Computed values

We ran PBEsol on r2SCAN geometries on an additional K atom in phosphosilicate glass (PSG) containing one P atom for every eight Si atoms (charge +1, mean over cells) (remark: not checked against measurements; the glass is a bond-switching model) and found that its barrier to migrate 10 Å from its lowest site is 0.95 eV.